Calculated properties

- Mo4W3Ta (space group Pmmm), biaxially strained by -0.75% in the (100) plane: DFT-PBEsol softest optical mode frequency at q = 0 (negative if unstable) 100.9 cm^-1
- Zn2Ba2As2O (space group I4/mmm): DFT-PBEsol softest optical mode frequency at q = 0 (negative if unstable) 31.52 cm^-1
- HfBi2CaO6 (space group R3), under 6 GPa pressure: DFT-PBEsol softest optical mode frequency at q = 0 (negative if unstable) 89.18 cm^-1, ε∞ (isotropic average) 5.855, polarization-averaged long-wavelength refractive index 2.420, birefringence Δn (ne − no) -0.083
- IBr3 (space group P-1), under 1 GPa pressure: HSE06+D3 softest optical mode frequency at q = 0 (negative if unstable) 41.10 cm^-1
- SnPbTe2 (space group R3m): revPBE0 softest optical mode frequency at q = 0 (negative if unstable) 35.94 cm^-1
- Pb5Sn3 (space group R3m): SevenNet-l3i5 (machine-learned potential) softest optical mode frequency at q = 0 (negative if unstable) 12.42 cm^-1
- Ruddlesden-Popper Sr3Fe2O6 (space group I4/mmm), +4.5% shear strain between [001] and [110]: rigid-ion Morse (force field) (remark: not the ground state) softest optical mode frequency at q = 0 (negative if unstable) 72.29 cm^-1
- Cr2O (space group P-3m1): HISS (remark: not the ground state; doubtful) softest optical mode frequency at q = 0 (negative if unstable) 100.0 cm^-1
- Zn6NbTi (space group P4/mmm): PET-OMat-S (machine-learned potential) softest optical mode frequency at q = 0 (negative if unstable) 109.7 cm^-1
- Mg2BaCs2S4 (space group C2/m): DFT-PBEsol softest optical mode frequency at q = 0 (negative if unstable) 37.85 cm^-1, ε∞ (isotropic average) 4.066, polarization-averaged long-wavelength refractive index 2.017
- TiAgZnGa (space group P4mm): PET-OMAD-S (machine-learned potential) softest optical mode frequency at q = 0 (negative if unstable) 87.16 cm^-1
- GaIn2Sb3 (space group P3m1): DFT-PBEsol softest optical mode frequency at q = 0 (negative if unstable) 30.22 cm^-1, isotropic average of the lattice thermal conductivity tensor at 300 K 10.26 W/(m K), phonon thermal conductivity κph in the plane normal to c at 300 K 10.44 W/(m K), lattice contribution to the c-axis thermal conductivity at 300 K 9.898 W/(m K), directionally averaged lattice thermal conductivity at 300 K without isotope scattering 10.34 W/(m K)